First-principles data

LuAgS2 (space group R3m) / DFT (r2SCAN) / ΔHf -1.49 eV per atom